First-principles data

According to ωB97M-V//ωB97X-D3(BJ), the gas-phase reaction RuO4 + HOSiH2OSiH2OH → RuO3(OSiH2OSiH2OH)(OH) (second reactant: a molecular model of a pair of neighbouring silanols; surface modeled: silica) (remark: not checked against measurements; a proton relay through the neighboring OH wasn't searched, and can be far lower) has an enthalpy of activation at 298 K (singlet pathway, from separated reactants) of 110.4 kJ/mol.

At the PBE0-D3(BJ) level, the gas-phase reaction La(OEt)3 → La(OH)(OEt)2 + C2H4 (remark: not checked against measurements) shows a ΔH‡ (298 K), one step of 270.9 kJ/mol and an activation entropy ΔS‡ at T = 298 K and p = 1 bar for a single step of 8 J/(mol K).